First-principles data

Crystal  Symmetry  System  Functional  Remark  Result
AlN  F4̄3m, #216  1/2[11̄0](111) slip, glide set  r2SCAN  not checked against measurements  unstable stacking-fault energy, also relaxed sideways 2288 mJ/m²; u_max/u_slip on the γ-line, relaxed both normal to the plane and sideways 0.25
CH₂CHCHCH₂* → CH₂CHCHCH* + H* on N/Ti-terminated TiN(100)  -  -  harmonic transition-state theory on rev-vdW-DF2  this method missed its lab check on barriers  log10 kf(200 °C) in s⁻¹ -5.8; log10 kf(300 °C) in s⁻¹ -2.4; log10 kf(400 °C) in s⁻¹ 0.0; log10(k_rev/s⁻¹) at 300 °C, per site at unit coverages 8.4; log₁₀ of the surface reaction probability per collision from the gas phase at 300 °C -10.8
B in place of one Ti atom 1.0 Å below the Si-terminated C49-TiSi2(021) surface  -  axes a < c < b, B relaxes off the site  r2SCAN+rVV10 on rescaled rev-vdW-DF2 geometries  the same calculation in rev-vdW-DF2 missed its lab check on pure metals; the real surface would probably be partly covered by its own adatoms; a host atom moved far off its site; metastable, as a structure with a displaced host atom lies lower  ΔE for host + BH₃(g) → host with B in place of one Ti + 3/2 H₂(g) + Ti(s) 2.34 eV
reaction MoCp2* + O* → Mo(cyclo[CCHCHCHCH])(Cp)* + OH* on Mo(110)  -  -  rev-vdW-DF2  -  breaking C-H bond distance at the TS 1.46 Å; transition-state H–O distance for the bond being formed 1.22 Å; ν_imag of the transition state (magnitude, slab frozen) 1309 1/cm; net charge on the adsorbate at the saddle point (Bader partitioning) -2.00 e; zero-point energy correction to the forward activation energy -0.12 eV
In-Ga-Zn oxide (amorphous, 4:2:3 metal atomic ratio)  -  O atom (bonded to 4 In; 2.74 Å from the defect) at an O vacancy holding one H (charge +1; as H on metal; the missing O was bonded to 3 In and 1 Zn; nearest metals In at 1.9 Å, Zn at 2.0 Å, In at 2.5 Å, In at 3.1 Å and Zn at 3.5 Å)  r2SCAN  such values missed their lab check; a learned potential made the glass  ¹⁷O QCC (C_Q) -2.36 MHz; ηQ 0.54
Si₀.₅Ge₀.₅(100)(2×1) at 1 ML Cl coverage (one Cl on each dimer atom)  -  reaction B2H6 → B2H5* + H*, in-plane cell area 1.22 nm²  HSE06-D3(BJ)//r2SCAN+rVV10  r2SCAN+rVV10 missed its lab check on barriers; a lower path may exist; one random arrangement of the alloy  reaction barrier from the adsorbed state 1.98 eV; energy of the transition state with respect to the separated reactants 1.77 eV
decomposition of *CNH to *NH and *C over IrSi(011) with Si termination (axis convention b < a < c)  -  -  RPBE//rev-vdW-DF2  not checked against measurements  ΔE_rxn (species adsorbed separately) 1.78 eV
amorphous In-Ga-Zn oxide (In:Ga:Zn = 2:3:1)  -  In atom (neighbours O at 2.08, 2.11, 2.12, 2.13 and 2.20 Å; nearest metal Zn at 3.06 Å; 3.22 Å from the defect) at an O vacancy (charge +1; the missing O was bonded to 1 In and 2 Ga; nearest metals Ga at 1.9 Å, In at 2.6 Å, Ga at 2.8 Å, In at 3.2 Å and Ga at 3.5 Å)  LAK on r2SCAN geometries  not checked against measurements; a learned potential made the glass; it may ionize in a larger cell; the isotropic part lacks core polarization; this form is never the stable one in HSE06  ¹¹⁵In isotropic hyperfine coupling constant 111 MHz; smallest-magnitude principal value of the ¹¹⁵In hyperfine tensor 111 MHz; ¹¹⁵In hyperfine coupling tensor principal component (intermediate in magnitude) 111 MHz; ¹¹⁵In hyperfine coupling tensor principal component (largest in magnitude) 112 MHz
TaAs  I4₁md, #109  freestanding 1.76-nm-thick (001)-oriented thin film, thickness: 12 atomic layers, surfaces: nonequivalent, top termination: Ta  RPBE on rescaled r2SCAN geometries  this method missed its lab check on elements' work functions  average work function of the top and bottom surfaces 4.46 eV
the gas-phase dissociative ionization e⁻ + Mo(NtBu)Cl → Mo(NtBu)⁺ + Cl + 2 e⁻  -  -  ωB97M-V//ωB97X-D3(BJ)  not checked against measurements  0 K thermochemical threshold energy 10.99 eV
Ni₂Si  Pnma, #62  fluorine interstitial (Fᵢ), p(F₂) = 1 bar, compound formation neglected  r2SCAN+rVV10 on rescaled r2SCAN geometries  not checked against measurements  log10 of the fluorine solubility (atoms per host atom) at 100 °C -18.7; log10 of the fluorine solubility (atoms per host atom) at 400 °C -12.3; log10 of the fluorine solubility (atoms per host atom) at 800 °C -9.3
Si(001)–SiO₂ interface  -  Si atom (bonded to 3 O at 1.64 to 1.66 Å and 1 Si at 2.32 Å; 1.4 Å from the defect's centre; 4.1 Å into the amorphous SiO2 from the interface) at an O vacancy (charge 0; 5.3 Å into the amorphous SiO2 from the interface) in a stack  PBEsol ΔSCF on HSE06 geometries  atoms' shifts narrowly missed their lab check; one small model of the interface; the frozen core made Si's shifts 12% too large in test molecules  change in the same atom's Si 2p binding energy on introducing the defect -0.65 eV; Si 2p core-level shift in the initial-state approximation, with respect to the same atom in the absence of the defect -0.26 eV; final-state term of ΔEB(Si 2p) relative to the same atom in the defect-free model -0.39 eV
monoclinic Hf₀.₅Zr₀.₅O₂ of space group P21/c doped with Ta at a 6.25% cation-site fraction and N at a 3.12% anion-site fraction  -  no applied stress, one SQS realization with cell contents Hf₁₅Zr₁₅Ta₂O₆₂N₂  r2SCAN+rVV10  -  effective coordination number of oxygen 3.4; average bond distance of O to its bonded neighbors 2.130 Å; effective coordination number of nitrogen 3.7; average bond distance of N to its bonded neighbors 2.122 Å
clean GaAs(001)-β2(2×4), strained by −3.0% in its plane  -  reaction 2 As (top layer) → As2(g) + a dimer vacancy (desorption of a group V dimer) at the two atoms of one dimer (bare As and bare As), dimer of the uppermost layer, lateral cell area of 2.40 nm²  r2SCAN+rVV10  for the first to leave a perfect terrace  ΔZPE of reaction (to separated products) -0.04 eV
transition structure for gas-phase silyl-group transfer between Al(CH₃)₂Cl and Si₂H₆ to form Al(SiH₃)(CH₃)₂ and SiH₃Cl  -  along the singlet reaction coordinate  ωB97X-D3(BJ)  -  incipient Si–Cl bond distance 2.37 Å; MBO(Si···Cl) for the bond being formed 0.58
decomposition of surface-bound CN into carbon and N adatoms on Ir(111)  -  -  rev-vdW-DF2  this method missed its lab check  reaction barrier measured from the adsorbed reactant 1.51 eV
amorphous InGaZnO₄ (a-InGaZnO₄)  -  O atom (bonded to 2 In and 1 Zn; 3.83 Å from the defect) at interstitial H (charge -1; as a hydroxyl; nearest metals Zn at 2.6 Å, Zn at 2.7 Å, In at 2.7 Å, Ga at 3.1 Å and Ga at 3.3 Å)  r2SCAN  such values missed their lab check; a learned potential made the glass; metals trap two of the electrons, and in HSE06 such forms are almost never as stable as charge +1; includes a lasting rearrangement of the glass  ¹⁷O QCC (C_Q) 5.70 MHz; ηQ 0.22
baddeleyite-type HfO₂  -  tin at the hafnium position (Sn_Hf), charge -1, spin 1/2, about C1 symmetry, nucleus: O with 2 Hf at 2.01 to 2.10 Å and 1 Sn at 2.06 Å, 2.06 Å from the atom with the most spin  DD-PBE0 on HSE06 geometries  this charge is never the stable one  Fermi contact hyperfine coupling a_iso of ¹⁷O -63.1 MHz; oxygen-17 anisotropic hyperfine constant b, defined by A∥ = a + 2b -9.55 MHz; ¹⁷O quadrupolar coupling constant CQ -2.04 MHz; Voronoi spin population of the atom 0.061 electrons
transfer of CH₃CH(CH₂)CH₃ from adsorbed Al(CH₃CH(CH₂)CH₃)Br to the Al-terminated Al₃Ta(110) surface leaving adsorbed AlBr  -  -  r2SCAN+rVV10//rev-vdW-DF2  the same calculation in rev-vdW-DF2 missed its lab check  reaction barrier measured from the adsorbed reactant 1.14 eV
beta-Ga₂O₃  -  hydrogen interstitial neighboring indium at the gallium position (Hᵢ–In_Ga), charge +1, at a 6-fold site of Ga, C1 symmetry, local vibrational mode: the 3rd highest of 3, a bend or wag of H across its bond to O  PBEsol at r2SCAN's lattice  may lie within the host's longitudinal optical band  harmonic frequency calculated in the 80-atom host supercell with one k-point 917 1/cm
CoSi₂  Fm3̄m, #225  CaF2-type, uniaxial tensile stress along [111] superimposed on a fixed hydrostatic pressure of 4 GPa, other stresses relaxed, stress and strain measured from the pressurized state  r2SCAN  -  true stress σ at a tensile strain of 1% 2.62 GPa; true stress σ at a tensile strain of 2.5% 6.29 GPa; true stress σ at a tensile strain of 5% 11.2 GPa; true stress σ at a tensile strain of 7.5% 14.0 GPa; true stress σ at a tensile strain of 8.8% 14.6 GPa
a-SiO₂ with an OH site density of 4.1 sites/nm²  -  (2,4-dimethylpentadienyl)(ethylcyclopentadienyl)ruthenium adsorbed on a full inhibitor layer of bis(dimethylamino)dimethylsilane (bound by SiMe2(NMe2)2 + H* → SiC4H12N* + C2H7N; 2.1 per nm²), less one molecule per cell,, lateral cell area 1.45 nm², under 10 Pa of gas  transition-state theory on r2SCAN+rVV10  not checked against measurements; one patch of a glass that a learned potential made; the reference layer relaxed to a lower form; the slab has a lower form; with estimated vibrations  base-10 logarithm of the equilibrium fractional coverage of the intact adsorbate at 250 °C, without reactions -7.4
Co  Fm3̄m, #225  bound vacancy–nitrogen pair, ferromagnetic phase  RPBE  not checked against measurements  log10 of the vacancy concentration per host atom required to trap 50% of the N at 100 °C -6.5; log10 of the vacancy concentration per host atom required to trap 50% of the N at 400 °C -3.9; log10 of the vacancy concentration per host atom required to trap 50% of the N at 800 °C -2.8
pristine Ru(0001)  -  reaction [C4H9S]* + Ru(EtCp)(NC4H4) → EtCp* + [C4H9S]Ru(NC4H4) (Ru(EtCp)(NC4H4) = (ethylcyclopentadienyl)(pyrrolyl)ruthenium) at a full inhibitor layer of butanethiol (bound by BuSH → C4H9S* + ½ H2; 5.7 per nm²), less one molecule per cell,, in-plane cell area 1.57 nm²  optB88-vdW//r2SCAN+rVV10  not checked against measurements; an inhibitor lifts off the surface, over an unknown barrier; includes a rearrangement of the surface; the top may be a constrained point on the way into the layer  energy of the transition state with respect to the separated reactants 2.04 eV